Simulation summary

formula	method	computed band gap, with any spin-orbit shift, less the depth of the self-trapped hole's level [eV]
orthorhombic KSCN	derived from HSE06, and from the study of self-trapping (r²SCAN, with the carrier's self-interaction removed), with any spin-orbit correction	4.28